r2SCAN predicts that ordered Cs0.5Rb0.5GaH4 [R-3m] has a quadrupole coupling size (Rb) of 7.55 MHz, a highest NQR line (Rb) of 3.78 MHz, a field gradient Vzz (Ga) of 1.28 ×10²¹ V/m², a field gradient's asymmetry (Ga) of 0.00, a quadrupole coupling size (Ga) of 5.28 MHz and a highest NQR line (Ga) of 2.64 MHz.

r2SCAN with spin–orbit coupling predicts that C11H13BrO [P21] has a valence spin splitting of 2 meV and a conduction spin splitting of 1 meV.